Computed values

r²SCAN predicts that the (112) surface of SrCu2Al9 (space group I41/amd) has a WF of 3.87 eV.